## Mn2WSi (Ama2)
HSE06 results
remark: doubtful: a missing or small moment may come from starting with too little spin, or none
energy relative to the composition-weighted average of Mn₃Si and W₃Si in their Pm3̄n forms: 775.2 meV per atom